First-principles data

DFT-HSE06 gives Cr at the B position in c-BN (charge -1, spin 2, about Cs symmetry, nucleus: N with 3 B at 1.49 to 1.51 Å and 1 Cr at 1.86 Å, 1.86 Å from the atom with the most spin, mean of 2 alike) a principal component of A(¹⁴N) with the smallest absolute value of -0.88 MHz, an intermediate-magnitude principal value of the ¹⁴N hyperfine tensor of -2.24 MHz, a principal ¹⁴N hyperfine coupling constant of largest magnitude of -2.96 MHz and a core-polarization contribution to the ¹⁴N isotropic hyperfine coupling constant of -0.29 MHz.